Calculated properties

## hafnium palladium arsenide HfPd7As2 in I4/mmm, #139
DFT-r2SCAN results
number of electrons in occupied 5d states per Hf atom: 2.7
mean energy of the filled hafnium 5d states measured from the Fermi level: -3.65 eV
number of electrons in occupied 4d states per Pd atom: 9.2
mean energy of the filled palladium 4d states measured from the Fermi level: -3.60 eV
number of electrons in occupied 4s states per As atom: 1.6
mean energy of the filled arsenic 4s states measured from the Fermi level: -12.25 eV

## YRu4Si2 in P42/mnm
DFT-r2SCAN results
V/N: 15.3 Å³/atom